Computed values

We ran HISS on an interstitial H atom near the interface of a SiO2 layer on Si(001) (1.2 Å into the Si from interface 1, bonded to 2 Si at charge +1, bonded to 1 Si at charge -1) (remark: one site in one model; a metastable level in HSE06; the same calculation in HSE06 missed its lab check) and found that its (+1/0) charge transition level above the Si VBM is 0.94 eV and its (0/-1) charge transition level above the Si VBM is 0.98 eV.

When an interstitial O atom near the interface of a HfO2 layer on Si(001) (0.5 Å into the amorphous HfO2 from interface 1, the upper (001) face of Si against HfO2, bonded to 1 Hf + 2 Si at charge 0, bonded to 1 Hf + 1 Si at charge -2) is calculated with DFT (r2SCAN) (remark: one site in one model; one charge is only metastable; its rebonding leaves an atom further out short of a bond; the defect moves or rebonds away from this site; not converged with the cell's size; the same calculation in HSE06 missed its lab check), the (0/-1) charge transition level above the Si VBM is 3.45 eV.